PBEsol gives tetragonal ordered Sn0.8Ge0.2Te [I4] a wavenumber of the lowest-lying optical phonon at the Brillouin zone centre (negative if imaginary) of 28.52 1/cm.